Calculated properties

We ran a test of r2SCAN's magnetic order (no splitting calculated) on Cr2SiO4 in Fddd (remark: not an altermagnet) and found that its mean altermagnetic splitting in HSE06 is 0.000 eV.
We ran a test of r2SCAN's magnetic order (no splitting calculated) on Mn₂SiO₄ in No. 148 (remark: not an altermagnet) and found that its mean altermagnetic splitting in HSE06 is 0.000 eV.
We ran a test of r2SCAN+U's magnetic order (no splitting calculated) on MgMoO₃ in No. 9 (remark: not an altermagnet) and found that its mean altermagnetic splitting in HSE06 is 0.000 eV.
We ran DFT-HSE06 on perovskite TbCrO₃ and found that its mean altermagnetic splitting in HSE06 is 0.023 eV.
We ran DFT-HSE06 on NiMnO2 in Pnnm and found that its mean altermagnetic splitting in HSE06 is 0.071 eV.
We ran a test of r2SCAN+U's magnetic order (no splitting calculated) on Ti₃O₅ in No. 2 (remark: not an altermagnet) and found that its mean altermagnetic splitting in HSE06 is 0.000 eV.
We ran a test of r2SCAN's magnetic order (no splitting calculated) on ScTcO₄ in No. 109 (remark: not an altermagnet) and found that its mean altermagnetic splitting in HSE06 is 0.000 eV.
When CaMnO₃ in No. 62 is calculated with DFT-HSE06, the mean altermagnetic splitting in HSE06 is 0.030 eV.
When BaV₂OTe₂ in No. 123 is calculated with DFT-HSE06, the mean altermagnetic splitting in HSE06 is 0.365 eV.